{"compound": "InGaZnO4 in a low-density amorphous state at 5.24 g/cm³", "system": "Zn atom (bonded to 4 O; 3.45 Å from the defect) at interstitial H (charge -1; as H on metal; nearest metals In at 1.9 Å, In at 2.1 Å, Ga at 3.1 Å, Ga at 3.1 Å and Zn at 3.4 Å)", "method": "HSE06 on r2SCAN geometries", "remark": "such values missed their lab check; a learned potential made the glass; usually not the lowest form at this charge", "⁶⁷Zn quadrupolar coupling constant C_Q [MHz]": -26.3}